Task: estimate the LDA result for rhombohedral AuSnBi [R3̄m, #166] (remark: doubtful: it relaxed to a cell whose proportions differ from the given one's by over 8%).
Answer: mean atomic volume 26.1 A^3/atom

Task: estimate the r²SCAN result for rhombohedral Y₄Zn₃In [R3̄m, #166] (-2% isotropic strain within the (112̄0) plane).
Answer: mean atomic volume 23.0 A^3/atom

Q: What does r²SCAN give for tetragonal Pd₉CoSn₂ [P4/mmm, #123]?
A: The mean atomic volume is 15.5 A^3/atom.

Task: estimate the GGA-PBEsol result for orthorhombic W₂Au₁₀Zn₃Pd [Amm2, #38] (-1.5% isotropic strain within the (001) plane).
Answer: mean atomic volume 15.9 A^3/atom

Task: estimate the EAM (force field) result for tetragonal TiPt₂Al₅ [I4/mmm, #139] (+1.2% uniaxial deformation along [100]).
Answer: mean atomic volume 15.9 A^3/atom

Q: What does PET-MAD-S 1.6 (machine-learned potential) give for zinc-blende MgSe [F4̄3m, #216]?
A: The mean atomic volume is 26.4 A^3/atom.

Task: estimate the LDA result for KNbS3 [Amm2].
Answer: mean atomic volume 22.0 A^3/atom

Task: estimate the GGA-PBEsol result for orthorhombic Co₃Ir [Immm, #71].
Answer: mean atomic volume 11.6 A^3/atom